Formula; Space group; System; Theory; Remark; Result
GaB4P5; Imm2; Ge substituting for B (site 1 of 2), 1 in 12; rMS-RPBEl; doubtful: it includes the strain energy of another functional's geometry; ΔE_sub 2.2 eV
LaAgOSe; P4/nmm; -; DFT (LDA); -; Debye temperature (elastic) 291.8 K
ZrIn2Al; I4/mmm; Zn substituting for Al, 1 in 9; PET-OMat-S (machine-learned potential); -; ΔE_sub 0.3 eV
intermetallic Sc₅RuPd₄; P4/mmm; (110) surface plane, d_slab = 9.1 Å; DFT-PBEsol; -; WF 3.8 eV
Ti₂TeSe₆; C2/m; -; rVV10; -; E_form -0.7 eV/atom
Ca₈BiSbTe₄Br₂; C222; -; TM; -; "hole effective mass (harmonic mean over directions) 0.320 mₑ; median optical excitation energy 4.188 eV"
vanadium aluminum nitride (V₃AlN); Cmcm; -; MACE-MPA-0 (machine-learned potential); -; "shear modulus (VRH average) 67.79 GPa; E_VRH 183.2 GPa; Hill-averaged Poisson ratio 0.351; polycrystalline P-wave velocity 7.471 km s⁻¹; speed of sound (shear waves, polycrystal) 3.575 km s⁻¹; Debye temperature (elastic) 520.9 K"
MgPd₇As₂Te₂; I4/mmm; -; DFT-r2SCAN; -; "unit cell dimension a 3.944 Å; cell length c 29.35 Å"
GdFeO3-type YTiO₃; -; substitutional silicon on the oxygen site (4-fold site), 1 in every 24 substituted; MACE-MPA-0 (machine-learned potential); -; ΔE_sub 8.2 eV
Rb₂LiAsO₄; Cmc2₁; substitutional nitrogen on the oxygen site (site 3 of 3), 1 in every 24 substituted; DFT-PBEsol; -; "total spin magnetic moment of the cell 1 Bohr magnetons; largest single-site spin moment (m_max) 0.591 Bohr magnetons"
mercury zinc telluride (Hg₃Zn₂Te₅); Imm2; (010) surface plane, d_slab = 11.2 Å; MS-B86bl; -; IP 4.9 eV
NbIrNiZn; I-4m2; Li substituting for Ni, 1 in 8; DFT-HSE06; doubtful: the average over energy may be far from the value at the Fermi level itself, and can even change the other way; mean density of states in a window of roughly ±0.4 eV centred on EF 0.266 states/eV per atom